First-principles data

Compound & Case & Method & Remark & Result \\
\hline
low-density non-crystalline InGaZnO₄ (mass density 4.75 g/cm³) & O atom (bonded to 1 In, 1 Ga and 1 Zn; 2.98 Å from the defect) at an O vacancy holding one H (charge +1; as H on metal; the missing O was bonded to 1 In and 3 Zn; nearest metals Zn at 1.9 Å, In at 1.9 Å, Zn at 2.0 Å, Zn at 3.1 Å and Zn at 3.2 Å) & LAK on r²SCAN geometries & such values missed their lab check; a learned potential made the glass & ¹⁷O QCC (C_Q) 4.24 MHz \\
amorphous In-Ga-Zn-O (In:Ga:Zn = 4:1:1) & O atom (bonded to 2 In and 1 Zn at 1.96 to 2.07 Å), quenched sample no. 2, free of defects & r²SCAN with semicore states & such values missed their lab check; a learned potential made the glass & ¹⁷O QCC (C_Q) 5.41 MHz \\
amorphous In-Ga-Zn-O (In:Ga:Zn = 4:2:3) & O atom (bonded to 1 In, 1 Ga and 2 Zn; 3.78 Å from the defect) at an O vacancy holding two H (charge +2; as one H on metal and a hydroxyl; the missing O was bonded to 3 In and 1 Zn; nearest metals In at 2.0 Å, Zn at 2.1 Å, In at 2.3 Å, In at 2.7 Å and Ga at 3.1 Å) & DFT (r2SCAN) & such values missed their lab check; a learned potential made the glass & ¹⁷O QCC (C_Q) 1.67 MHz; quadrupolar asymmetry 0.67 \\
a-InZnO (In:Zn = 1:3) & O atom (bonded to 3 In and 1 Zn; 3.74 Å from the defect) at an O vacancy holding one H (charge +1; as H on metal; the missing O was bonded to 3 In and 1 Zn; nearest metals Zn at 2.0 Å, In at 2.1 Å, In at 2.2 Å, In at 2.7 Å and Zn at 2.8 Å) & HSE06 on r²SCAN geometries & such values missed their lab check; a learned potential made the glass & ¹⁷O QCC (C_Q) -1.68 MHz \\